First-principles data

Task: estimate the DFT-r2SCAN result for a Ga atom (bonded to 5 O; 3.75 Å from the defect) at an O vacancy (charge +2; the missing O was bonded to 1 In, 1 Ga and 1 Zn; nearest metals In at 1.7 Å, Zn at 2.1 Å, Zn at 3.0 Å, Ga at 3.1 Å and Ga at 3.4 Å) in InGaZnO4 in the amorphous phase (remark: such values missed their lab check; a learned potential made the glass; includes a lasting rearrangement of the glass).
Answer: ⁷¹Ga quadrupole coupling constant (C_Q) -24.8 MHz and asymmetry parameter η of the electric field gradient tensor 0.43

Q: What does LAK on r²SCAN geometries give for a Ga atom (bonded to 4 O; 3.41 Å from the defect) at an O vacancy (charge 0; the missing O was bonded to 2 In and 1 Ga; nearest metals Ga at 1.6 Å, In at 1.9 Å, In at 2.4 Å, Ga at 3.0 Å and Ga at 3.4 Å) in a-InGaO (In:Ga = 1:2) (remark: such values missed their lab check; a learned potential made the glass)?
A: The ⁷¹Ga quadrupole coupling constant (C_Q) is 16.5 MHz.

Q: What does LAK on r²SCAN geometries give for a Ga atom (bonded to 4 O; 3.35 Å from the defect) at an O vacancy holding one H (charge +1; as H on metal; the missing O was bonded to 4 In; nearest metals In at 2.1 Å, In at 2.3 Å, In at 2.3 Å, In at 2.5 Å and Ga at 3.5 Å) in amorphous indium gallium zinc oxide with an atomic ratio of In:Ga:Zn = 3:1:2 (remark: such values missed their lab check; a learned potential made the glass)?
A: The ⁷¹Ga quadrupole coupling constant (C_Q) is 18.5 MHz.

Q: What does HSE06 on r²SCAN geometries give for a Ga atom (bonded to 4 O; 3.74 Å from the defect) at an O vacancy (charge 0; the missing O was bonded to 2 Ga and 1 Zn; nearest metals Zn at 1.6 Å, Ga at 1.6 Å, Ga at 2.7 Å, Zn at 3.7 Å and Ga at 3.7 Å) in amorphous Ga-Zn oxide (Ga:Zn = 1:1) (remark: such values missed their lab check; a learned potential made the glass)?
A: The ⁷¹Ga quadrupole coupling constant (C_Q) is -16.5 MHz.